Computed values

Compound, Symmetry, Theory, E_form [eV per atom], observed
niobium carbide Nb6C, "P-1, #2", r2SCAN meta-GGA, -0.22, -
barium molybdenum oxide Ba2MoO4, "Immm, #71", r²SCAN+U, -2.72, -
nickel cobalt tin oxide NiCo2SnO6, "Pc, #7", r²SCAN+U+rVV10, -1.34, -
potassium tin arsenide KSnAs, "P6_3mc, #186", r²SCAN+rVV10, -0.50, -
yttrium titanium nitride Y2TiN2, "Cm, #8", r2SCAN meta-GGA, -1.58, -
titanium niobium antimonide Ti2NbSb, "P4_2/mmc, #131", r2SCAN meta-GGA, -0.39, -
PtSr5C2S2, "Cm, #8", r2SCAN meta-GGA, -1.18, -
Ga2TaTe5, P21/m, r²SCAN+rVV10, -0.27, -
Fe-Al compound FeAl, "P2_1/m, #11", r2SCAN meta-GGA, -0.22, "FeAl (B2, Pm-3m): formation enthalpy = -50 kJ/mol, or -0.26 eV/atom"
TiNb2O5, R-3, r²SCAN+U, -2.86, -
MnCoNaRbSe3, "P2_1/c, #14", r2SCAN meta-GGA, -0.96, -
Ca2CrOsO6, P21/c, r2SCAN meta-GGA, -2.45, -
Al2MgGeC3, "Pnma, #62", r2SCAN meta-GGA, 0.04, -
Ni-Be compound NiBe2, "Cmcm, #63", r2SCAN meta-GGA, -0.34, -
HgCuPCl, "Cmmm, #65", r²SCAN+rVV10, -0.35, -
La2Nb2O7, Fd-3m, r2SCAN meta-GGA, -3.25, -
lanthanum yttrium germanide La5YGe4, "P4/mmm, #123", r2SCAN meta-GGA, -0.62, -
CdZnTe2, P-4m2, r²SCAN+rVV10, -0.51, -
barium nickel indium oxide BaNiInO4, "Pmmn, #59", r²SCAN+U, -1.85, -
barium gold gallium sulfide BaAu3GaS4, "Pnna, #52", r2SCAN meta-GGA, -0.83, -
molybdenum silicide Mo4Si, "I4/mmm, #139", r2SCAN meta-GGA, 0.06, -
tin vanadium oxide Sn2VO5, "P-1, #2", r²SCAN+U+rVV10, -2.01, -
Pt3GeSe5, "Pnma, #62", r²SCAN+rVV10, -0.44, -
AgCo2O4, P2/c, r²SCAN+U, -0.89, -